DFT results

When gaseous MoCl4(PMe3) (name: tetrachloro(trimethylphosphine)molybdenum) is calculated with ωB97M-V//ωB97X-D3(BJ), the 2S+1 (ground state) is 3.

When O vacancy in amorphous In–Ga–Zn–O with a cation ratio In:Ga:Zn of 2:1:3 (model 2 (162 atoms/cell)) is calculated with DFT-HSE06 (remark: a learned potential made the glass; not checked against measurements; the RPA puts such levels lower in energy), the energy separation E_C − E_T for the +2/0 transition between the lowest-energy sites of the two charge states is -0.39 eV.

When a Si-on-N substitution in cubic WN [Pm3̄m, No. 221] is calculated with optB86b-vdW on r2SCAN geometries (remark: not checked against measurements), the E_sol(Si) vs. bulk Si and N₂ is 2.80 eV.

When the Au + Au system (two neutral atoms in free space) (lowest electronic state found, unrestricted calculation) is calculated with scalar-relativistic r2SCAN, the mean-square total spin ⟨S²⟩ at a distance of 1 Å is 0.00, the mean-square total spin ⟨S²⟩ at a distance of 1.1 Å is 6.01, the mean-square total spin ⟨S²⟩ at a distance of 1.2 Å is 6.01, the mean-square total spin ⟨S²⟩ at a distance of 1.3 Å is 0.38, the mean-square total spin ⟨S²⟩ at a distance of 1.4 Å is 0.00 and the mean-square total spin ⟨S²⟩ at a distance of 1.5 Å is 0.00.

We ran harmonic transition-state theory on rev-vdW-DF2 on the reaction Hf(N(CH3)2)(NH2)* → Hf(N(CH3)2)(NH)* + H* on Hf/N-terminated HfN(100) (remark: this method missed its lab check on barriers; the program warned about an electronic state; the barrier may be too low, as DFT didn't follow the whole path) and found that its log₁₀ of the forward rate constant k_f (s⁻¹) at 200 °C is 5.6, its log₁₀ of the forward rate constant k_f (s⁻¹) at 300 °C is 6.8, its log₁₀ of the forward rate constant k_f (s⁻¹) at 400 °C is 7.8 and its log10 of the reverse rate constant in s⁻¹ at 300 °C, per site at unit coverages is 3.1.

When the reaction O-Hf(C5H5)(NMe2)2* + H2O → O-Hf(C5H5)(NMe2)(OH)* + HNMe2 (co-reactant's ligand exchange; following O-H* + HfCp(NMe2)3 → O-Hf(C5H5)(NMe2)2* + HNMe2; the grafted Hf is bonded to one O of the surface) on amorphous Ta₂O₅ with 4.7×10¹⁴ OH/cm² (surface cell area 1.27 nm²) is calculated with RPBE//r2SCAN+rVV10 (remark: r2SCAN+rVV10 missed its lab check on barriers; a higher saddle may lie on the way; a lower path may exist; one patch of a glass that a learned potential made; the barrier may be largely the molecule's release from another site), the forward reaction barrier from the adsorbed state is 0.55 eV and the energy of the transition state above the separated reactants is 0.44 eV.

We ran PBEsol on rescaled r2SCAN geometries on the bound vacancy–chlorine pair in cubic Cu [Fm3̄m, No. 225] (Cl coordinated by 12 Cu, vacancy formation energy included, Cl from HCl releasing H₂) (remark: not checked against measurements) and found that its heat of solution without zero-point correction is 2.56 eV and its ΔE_sol (with r2SCAN ZPE correction) is 2.53 eV.

We ran r2SCAN+rVV10 on wurtzite-type AlN with gadolinium substituted on 16.7% of the cation sites (relaxed lattice parameters and positions (zero stress), one Al₄₀Gd₈N₄₈ SQS, no configurational averaging) and found that its effective coordination number (ECN) of Al is 4.0, its mean bond length around Al is 1.909 angstrom, its effective coordination number (ECN) of Gd is 4.0, its mean bond length around Gd is 2.238 angstrom, its effective coordination number (ECN) of N is 3.6 and its mean bond length around N is 1.924 angstrom.

When dissociative electron capture by gaseous POBr₂ to give PBr₂⁻ and atomic oxygen is calculated with ωB97M-V//ωB97X-D3(BJ) (remark: not checked against measurements), the thermodynamic threshold energy at 0 K is 2.97 eV.

When an In atom (bonded to 5 O; 3.41 Å from the defect) at interstitial H (charge +1; as a hydroxyl; nearest metals Ga at 2.5 Å, In at 2.8 Å, In at 2.9 Å, In at 3.0 Å and In at 3.0 Å) in low-density a-InGaZnO₄ model with ρ = 4.75 g·cm⁻³ is calculated with DFT-r2SCAN (remark: not checked against measurements; a learned potential made the glass; includes a lasting rearrangement of the glass; without the cell's charged background, about 0.2 eV higher per unit of positive charge; with the core hole its sign may differ), the initial-state indium 1s core-electron binding energy minus its mean value in the film without defects is -0.31 eV and the initial-state ΔBE(In 1s) vs. the same atom without the defect is 0.10 eV.

We ran r2SCAN+rVV10 on wurtzite AlN with 4.17% Be and 4.17% Ge on the cation sublattice (relaxed lattice parameters and positions (zero stress), one Al₄₄Be₂Ge₂N₄₈ SQS, no configurational averaging) and found that its effective coordination number (ECN) of N is 4.0 and its mean bond length around N is 1.884 angstrom.

We ran ωB97X-D3(BJ) on gaseous BCl(NMe3) (name: chloro(trimethylamine)boron) and found that its interatomic distance d(B-Cl) is 1.823 angstrom, its interatomic distance d(B-N) is 1.719 angstrom and its Cl–B–N interatomic angle is 103 degrees.

When an ordered monolayer of the aminosilane C10H17NSi (O-H* + R-SiMe2(NMe2) → O-SiMe2R* + HNMe2, R = phenyl) on α-SiO₂(0001) (quartz) bearing 9.7 geminal Si-OH groups per nm² is calculated with rev-vdW-DF2 (remark: not checked against measurements; a small difference, which magnifies errors), the reaction energy per additional molecule as coverage goes from 1.95 to 2.44 nm⁻² (negative if favourable) is -0.4 eV.

When gaseous Hf(SH)2 (name: bis(sulfanyl)hafnium) is calculated with ωB97M-V//ωB97X-D3(BJ), the 2S+1 (ground state) is 1.

We ran rev-vdW-DF2 on the reaction Ni(cyclo[CCHCHCHCH])(CH2CHCH2)* → Ni(CH2CHCH2)* + cyclo[CCHCHCHCH]* on Si-terminated NiSi2(111) (remark: this method missed its lab check; the barrier may be far too high, as the path may not begin at the reactant's lowest pose) and found that its forward activation barrier from the adsorbed reactant is 0.52 eV.

When Y2CoGa8 [P4/mmm] (r2SCAN structure) is calculated with r2SCAN + Boltzmann transport with a constant mean free path (remark: this method missed its lab check; so anisotropic that a polycrystal's value can lie far from the mean), the ordinary Hall coefficient for B ∥ a and ω_cτ ≪ 1 at 295 K (R_H < 0 for electrons) is -2.64 ×10⁻¹⁰ m³/C, the normal Hall coefficient at 295 K in a weak magnetic field parallel to c (negative for n-type conduction) is -3.06 ×10⁻¹⁰ m³/C and the ordinary ⟨R_H⟩ (295 K, B → 0, orientation average) is -2.78 ×10⁻¹⁰ m³/C.

We ran r2SCAN+rVV10 on the reaction [C5H7O2]* + HfCp2Me2 → Me* + [C5H7O2]Hf(C5H5)2Me* (HfCp2Me2 = bis(cyclopentadienyl)dimethylhafnium) at a full inhibitor layer of acetylacetone (enol) (bound by Hacac + OH* → C5H7O2* + H2O; 3.3 per nm²), less one molecule per cell, on amorphous HfO₂ with 6.7 OH per 100 Å² of surface (1.19 nm² surface unit cell) (remark: not checked against measurements; a product has no bond to the surface, and might desorb; one patch of a glass that a learned potential made) and found that its E(adsorbed products) − E(separated reactants) is 0.08 eV.

We ran r2SCAN+rVV10 on the reaction Si-CH3 + H2O → Si-OH + CH4 of one molecule with one Si-CH3 bond in organosilicate glass (SiCOH) with one methyl group to three Si (modelled as Si30C10O55H30) (at one 1.83 Å bond picked for a low transition state, with the attacked Si bonded to 3 O and 1 C, and the leaving C to 3 H and 1 Si at angles of 109°, 111° and 113° to the bond, in the product) (remark: the glass is a bond-switching model) and found that its Si(attacked)–O(molecule) distance is 1.61 angstrom.

Measurements on ScRu2 (P63/mmc) find a = 5.195, c = 8.525 Å (MgZn2 type (C14)). We ran DFT-PBEsol on hexagonal Laves phase ScRu₂ and found that its unit-cell edge length a is 5.0762 angstrom and its lattice parameter c is 8.5155 angstrom.

When the surface step CH₃CH₂OH* + F* → CH₃CH₂O* + HF* on the (0001) face of ruthenium is calculated with rev-vdW-DF2 (remark: this method missed its lab check; a lower minimum lies just before the saddle), the E_a relative to separately adsorbed reactants is 0.14 eV.

We ran scalar-relativistic LDA on an isolated neutral Sr–Pb atom pair (b = 0 trajectory on the lowest electronic state found, as a function of relative translational energy) (remark: not checked against measurements) and found that its turning-point distance for a collision energy of 300 eV is 0.985 angstrom, its turning-point distance for a collision energy of 1000 eV is 0.732 angstrom and its turning-point distance for a collision energy of 3000 eV is 0.531 angstrom.

We ran scalar-relativistic r2SCAN on an isolated neutral N–Pb atom pair (lowest electronic state found, unrestricted calculation) and found that its mean-square total spin ⟨S²⟩ at a distance of 1.1 Å is 0.75, its mean-square total spin ⟨S²⟩ at a distance of 1.2 Å is 0.75, its mean-square total spin ⟨S²⟩ at a distance of 1.3 Å is 0.76, its mean-square total spin ⟨S²⟩ at a distance of 1.4 Å is 0.76, its mean-square total spin ⟨S²⟩ at a distance of 1.5 Å is 0.76 and its mean-square total spin ⟨S²⟩ at a distance of 1.6 Å is 0.76.

We ran HISS on a near-interfacial H_i defect in a heterostructure of HfO₂/SiO₂ on Si₀.₇₅Ge₀.₂₅(001) epitaxially strained to Si (0.7 Å into the amorphous SiO2 from interface 4, the lower (001) face of Si0.75Ge0.25 against SiO2, bonded to 1 O at charge +1, bonded to 1 Si at charge -1, Fermi level at the VBM of Si0.75Ge0.25, against H2 molecules) (remark: one site in one model; the defect moves or rebonds away from this site; not checked against measurements) and found that its formation energy, charge state 0 is 1.43 eV.

When the gas-phase dissociation Si(nPr)(OMe) → Si(nPr) + OCH3 is calculated with PBE0-D3(BJ)//ωB97X-D3(BJ) (remark: not checked against measurements), the bond dissociation energy D_0 is 4.43 eV.